near-interface O vacancy with incorporated SH in model 2 of the a-SiO₂/a-InGaZnO₄ stack, 0.5 Å from interface 1 on the amorphous InGaZnO₄ side
functional: HISS
remark: one site in one model; shallow levels aren't counted; the passivant doesn't stay bonded at the defect
Fermi-level-independent charge state in the band gap of amorphous InGaZnO₄: 1 e